Calculated properties

Q: What does DFT-HSE06 give for Mg on Hf's site next to Sc on Hf's site in monoclinic HfO2 [P21/c] (charge 0, spin 1/2, about C1 symmetry, nucleus: Sc with 7 O at 2.10 to 2.28 Å, part of the defect, 2.28 Å from the atom with the most spin) (remark: transition-metal guests' couplings missed their lab check)?
A: The Fermi contact hyperfine coupling of ⁴⁵Sc is -3.90 MHz and the ⁴⁵Sc dipolar hyperfine coupling constant T (A<sub>∥</sub> = a<sub>iso</sub> + 2T) is 0.93 MHz.

Task: estimate the PBEsol ΔSCF on HSE06 geometries result for an O atom (bonded to 2 Si at 1.65 to 1.67 Å with an angle of 138°; 2.4 Å from the defect's centre; 0.1 Å into the Si0.75Ge0.25 from the Si0.75Ge0.25/SiO2 interface at the channel's upper face) at a Si dangling bond (backed by one Ge, one O and one Si) with added Br (charge 0; 0.2 Å into the Si0.75Ge0.25 from the Si0.75Ge0.25/SiO2 interface at the channel's upper face) in a stack of HfO<sub>2</sub>/SiO<sub>2</sub> on strained Si<sub>0.75</sub>Ge<sub>0.25</sub>(001) lattice-matched in plane to Si (remark: atoms' shifts narrowly missed their lab check; one small model of the interface; the alloy is an ordered stand-in).
Answer: ΔBE (O 1s, same atom, with defect minus without) 0.14 eV, initial-state contribution to the O 1s core-level shift relative to the same atom without the defect 0.21 eV and final-state relaxation contribution to the O 1s BE shift vs. the same atom with no defect -0.07 eV

Task: estimate the B3LYP-D4/C-PCM with no outer waters result for [Sb(C<sub>6</sub>H<sub>5</sub>O<sub>7</sub>)(OH)<sub>3</sub>]⁻(aq) (octahedral, singlet, ligand bound by 1 alcohol O and 2 carboxyl O, protonated at carboxyl O; ligand, in any protonation state: citrate).
Answer: highest ν<sub>harm</sub> 3758 cm^-1

Q: What does optB88-vdW on rev-vdW-DF2 geometries give for an ordered monolayer of the alkyne C14H26 (C-H* + R-C≡CH → C-CH=CHR*, R = dodecyl) on H-capped diamond(111), each top C atom bonded to exactly one H (remark: not checked against measurements; a small difference, which magnifies errors)?
A: The ΔE per added molecule (3.65 → 4.56 molecules/nm², ΔE < 0 favorable) is -2.9 eV and the ΔE per added molecule (4.56 → 5.21 molecules/nm², ΔE < 0 favorable) is -2.4 eV.

Q: What does HSE06 ΔSCF on r2SCAN+rVV10 geometries give for a C atom (in C2H5Zn; bonded to 3 H and C) of reacted ZnEt2 (split into C2H5ClZn (with Cl from the slab, on Cl) and C2H5 (on Ge)) on (2×1)-reconstructed Si<sub>0.5</sub>Ge<sub>0.5</sub>(100) with each dimer atom capped by a single Cl (adsorbed at an areal density of 0.82/nm²) (remark: not checked against measurements; one random arrangement of the alloy; other products may be lower)?
A: The ΔE<sub>B</sub>(C 1s) versus C bonded to 3 H and C in ZnEt2 vapour is -0.45 eV.

Q: What does DFT (LDA) give for perovskite BaTiO3 with 2 Sr for Ba and 2 Zr for Ti in 8 formula units (one quasi-random cell, stress-free, space group Cm, pseudocubic axes a ≤ b ≤ c, single domain at 0 K and fixed strain) (remark: the same calculation in r2SCAN+rVV10 missed its lab check; seems to include a switch that may be irreversible; the cell is polar, so this may be a frozen ferroelectric's response; its symmetry isn't settled)?
A: The secant permittivity along b between ±1 MV/cm is 181, the induced polarization along b at 1 MV/cm (stiffer sense) is 5.53 μC/cm², the stored energy density U under an electric field of 1 MV/cm in the less polarizable sense along b is 2.64 J/cm³, the induced polarisation along the b axis at 1 MV/cm (softer polarity) is 26.32 μC/cm² and the stored energy density at 1 MV/cm along the b axis for the softer field polarity is 6.40 J/cm³.

Q: What does PBEsol on r2SCAN+rVV10 geometries give for an unsupported (011) nanosheet comprising 8 cationic layers of orthorhombic Pca21-ZrO<sub>2</sub> (polar c axis, F⁻ adsorption on the positive face and H⁺ adsorption on the negative face, 1 of each per 38 Å² surface cell) (remark: not checked against measurements; the bare film is only metastable)?
A: The reaction energy relative to the bare film per pair of charges added to the surfaces, with uptake of HF (negative if favorable) is -3.053 eV.

Task: estimate the HSE06 ΔSCF on r2SCAN geometries result for an O atom (neighbours Ga at 1.89 Å (which has 4 O), Ga at 1.92 Å (4 O), Ga at 1.97 Å (5 O); 2.43 Å from the defect) at an O vacancy holding one H (charge +1; as H on metal; the missing O was bonded to 3 Ga; nearest metals Ga at 1.7 Å, Ga at 2.0 Å, Ga at 2.3 Å, Ga at 3.3 Å and In at 3.5 Å) in amorphous In-Ga oxide (In:Ga = 1:1) (remark: not checked against measurements; a learned potential made the glass; without the cell's charged background, about 0.2 eV higher per unit of positive charge).
Answer: O 1s core-level shift (CLS) from the mean O binding energy in the pristine film 1.06 eV

Task: estimate the optB88-vdW//rev-vdW-DF2 result for the HfSi(210) surface reaction CH<sub>3</sub>CH<sub>2</sub>CH<sub>2</sub>CH<sub>2</sub>* → CH<sub>3</sub>CH<sub>2</sub>CH<sub>2</sub>CH* + H* (Si-terminated slab, cell edges b < c < a) (remark: the same calculation in rev-vdW-DF2 missed its lab check).
Answer: activation energy from the adsorbed reactant 0.85 eV

Task: estimate the HSE06-D3(BJ)//r2SCAN+rVV10 with a ωB97M-V cluster correction result for the etch step (*Ge)3GeBr + NH3(g) → (*Ge)3Ge(NH2) + HBr(g) (NH3 replacing Br) on Ge(111), with one Br on each top Ge atom (1.25 nm² cell) (remark: not checked against measurements).
Answer: E<sub>ads</sub> before reaction (negative = bound) -0.14 eV

Task: estimate the HSE06 ΔSCF on r2SCAN+rVV10 geometries result for a C atom (in a molecule with no bond to the surface; bonded to N and 3 C; one of 2 alike) of intact adsorbed W(NtBu)2(NMe2)2 on α-cristobalite SiO2(101) with 2.4 OSiMe3 and 2.4 OH per nm² (coverage 0.61 per nm²) (remark: its lab check passed, but had no case like this; one of several forms of this termination).
Answer: E<sub>B</sub>(C 1s) (adsorbate-free surface E<sub>vac</sub> = 0, calibrated to one experimental line) 290.50 eV

Task: estimate the r2SCAN on HSE06 geometries result for a V<sub>As</sub>-Be<sub>Ga</sub> pair in zinc-blende gallium arsenide [F-43m] (charge +1, spin 1/2, about Cs symmetry, nucleus: Ga with 3 As at 2.40 to 2.41 Å, 4.22 Å from the atom with the most spin, mean of 2 alike) (remark: this charge is never the stable one; the isotropic part lacks core polarization; in a test radical the isotropic part was over 25% off the all-electron value).
Answer: gallium-69 contact hyperfine constant 25.9 MHz and anisotropic part (A∥ − a<sub>iso</sub>)/2 of the ⁶⁹Ga hyperfine interaction 15.3 MHz